With r²SCAN, we obtain for CeB2C (R-3m) a G of 125 GPa and an elastic modulus (E) of 296 GPa.
Calculations on N4 Y3 Zr2 (P-3m1, trigonal) with r²SCAN yield a G of 76 GPa and an elastic modulus (E) of 194 GPa.
With r²SCAN, we obtain for Cu2 Sn2 Sr1 (C2/m, monoclinic) a G of 34 GPa and an elastic modulus (E) of 87 GPa.
Calculations on O2 Rb1 (Immm, orthorhombic) with r²SCAN yield a G of 11 GPa and an elastic modulus (E) of 28 GPa.
With r²SCAN, we obtain for CaBPO5 (P3121) a G of 60 GPa and an elastic modulus (E) of 151 GPa.
With GGA-PBEsol, we obtain for Li4RuH5 (I4/m) a G of 38 GPa and an elastic modulus (E) of 92 GPa.
Calculations on Li7 O12 Ti5 (C2/m, monoclinic) with r²SCAN yield a G of 84 GPa and an elastic modulus (E) of 206 GPa.
Calculations on H1 K1 O5 Si2 (C2/m, monoclinic) with r²SCAN yield a G of 17 GPa and an elastic modulus (E) of 43 GPa.